DFT results

With r²SCAN, we obtain for FeMn6Pt (space group No. 123) a Mn 3d orbital occupancy per atom of 5.6, an occupied Mn 3d band centre relative to EF of -3.05 eV, a Fe 3d orbital occupancy per atom of 6.8, an occupied Fe 3d band centre relative to EF of -2.30 eV, a Pt 5d orbital occupancy per atom of 9.1 and an occupied Pt 5d band centre relative to EF of -4.00 eV.
With r2SCAN+rVV10, we obtain for Cl3I2Tl5 (space group No. 12) a Tl 6s orbital occupancy per atom of 1.9, an occupied Tl 6s band center relative to the valence band maximum of -3.91 eV, a Tl 6p orbital occupancy per atom of 0.8, an I 5p orbital occupancy per atom of 5.2, an occupied I 5p band center relative to the valence band maximum of -1.51 eV and a Cl 3p orbital occupancy per atom of 5.4.
Calculations on RbV(SO4)2 (space group P-3) with r2SCAN+U yield an O 2p orbital occupancy per atom of 4.9 and an occupied O 2p band center relative to the valence band maximum of -4.22 eV.
Calculations on Co2Fe2Ni3 (space group No. 12) with r²SCAN yield a Fe 3d orbital occupancy per atom of 6.6, an occupied Fe 3d band centre relative to EF of -3.32 eV, a Co 3d orbital occupancy per atom of 7.7, an occupied Co 3d band centre relative to EF of -2.88 eV, a Ni 3d orbital occupancy per atom of 8.8 and an occupied Ni 3d band centre relative to EF of -2.26 eV.
Calculations on GaS8Ti5 (space group No. 12) with r²SCAN yield a Ga 4s orbital occupancy per atom of 1.9, an occupied Ga 4s band centre relative to EF of -5.10 eV, a Ga 4p orbital occupancy per atom of 0.9, a Ti 3d orbital occupancy per atom of 2.8, an occupied Ti 3d band centre relative to EF of -3.09 eV and a S 3p orbital occupancy per atom of 4.6.
With r²SCAN, we obtain for Gd2Te4SO14 (space group P-1) a Te 5p orbital occupancy per atom of 1.9, an occupied Te 5p band center relative to the valence band maximum of -4.04 eV, a S 3p orbital occupancy per atom of 1.2, an occupied S 3p band center relative to the valence band maximum of -6.16 eV, an O 2p orbital occupancy per atom of 4.9 and an occupied O 2p band center relative to the valence band maximum of -2.54 eV.
With r²SCAN, we obtain for CuIn12La4 (space group No. 229) an In 5s orbital occupancy per atom of 1.1, an occupied In 5s band centre relative to EF of -5.40 eV, an In 5p orbital occupancy per atom of 1.9 and an occupied In 5p band centre relative to EF of -2.75 eV.
Calculations on F6MoSrTl (space group No. 163) with r2SCAN+U yield a F 2p orbital occupancy per atom of 5.7 and an occupied F 2p band center relative to the valence band maximum of -4.24 eV.